Computed values

Crystal  System  Functional  Remark  Result
AlN (aluminium nitride)  oxygen-oxygen pair (O_N–O_N), charge -1, spin 1/2, about C1 symmetry, nucleus: Al with 1 O at 1.91 Å and 3 N at 1.93 to 1.98 Å, with the most spin  HSE06  this charge is never the stable one  quadrupole coupling constant CQ(²⁷Al) -2.67 MHz; η 0.43; N↑ − N↓ in the atom's Voronoi cell 0.188 electrons; s contribution to the site's PAW-sphere spin magnetisation 0.022 electrons; PAW-sphere p spin population of the atom 0.034 electrons; d-projected spin magnetization within the atom's PAW sphere 0.011 electrons
GaP (gallium(III) phosphide)  substitutional platinum on the gallium site  r²SCAN  this charge state isn't settled  platinum Bader net charge at a total defect charge of -1 -0.33 e
GaAlAs2 (P-4m2) with Zn on 3.12% of the Ga sites (3.4×10²⁰ cm⁻³)  ordered alloy, periodic array of neutral dopants, at the undoped r2SCAN lattice  r²SCAN  not checked against measurements  change in the hole Fermi energy due to spin-orbit coupling (measured down from the valence band edge, rigid-band undoped host, same hole count) 0.074 eV
aqueous oxidation of the Si-P bond of SiH2(OH)-PH2 (a cluster model of phosphorus-doped silicon) by H2O2 with F⁻  microsolvated with 3 more H2O, 1 mol/L etchant, pre-formed etchant complex, alternative route, oxidation in several steps  DLPNO-CCSD(T)/CBS//B3LYP-D4 plus ωB97M-V/SMD solvation  this method missed its lab check  free energy of activation ΔG_act (25 °C, max. rise from reactants or any prior minimum) 66.7 kJ/mol